diffusion Monte Carlo on cohesion (with LDA's fixed nodes, against r2SCAN) run on BaAl2Sb2O7 (R32) finished: correction by diffusion Monte Carlo to the cohesive energy = 0.01 eV per atom